Simulation summary

1. bare (-111) surface of the monoclinic polymorph of ZrO2, ordered monolayer of the thiol C11H25NS (R-SH → RS* + H*, R = 11-aminoundecyl, H* on a surface anion), molecules packed at 4.51 per nm², 2 to a cell: rev-vdW-DF2 (remark: this kind of calculation missed its lab check; such changes were mostly too negative; protons moved, so the layer isn't quite the equation's product) ΔWF upon coating (vacuum-level offset, band bending not included) -0.31 eV
2. hafnium oxide (HfO2) (space group Pca2_1), substitutional tungsten impurity at the hafnium site, μ_tot(q = 0) = 2 μB, μ_tot(q = -1) = 3 μB: DD-r2SCAN (remark: such barriers missed their lab check, and real ones can be far lower) Marcus barrier for electron capture in charge state 0 0.01 eV, hole capture barrier from Marcus theory (initial charge state -1) 2.41 eV
3. a-GaZnO (Ga:Zn = 1:5), Zn atom (bonded to 4 O; 3.49 Å from the defect) at interstitial H (charge -1; as H on metal; nearest metals Zn at 1.6 Å, Zn at 1.8 Å, Zn at 3.1 Å, Zn at 3.2 Å and Ga at 3.3 Å): HSE06 on r2SCAN geometries (remark: such values missed their lab check; a learned potential made the glass; usually not the lowest form at this charge) QCC C_Q for Zn-67 -19.8 MHz
4. the reaction Al(CH3)* + H* → Al* + CH4* on Al/Cu-terminated η2-CuAl(001) (axes b < c < a): harmonic transition-state theory on rev-vdW-DF2 (remark: this method missed its lab check on barriers) log10 kb (s⁻¹ per site, unit coverages) at 300 °C -0.7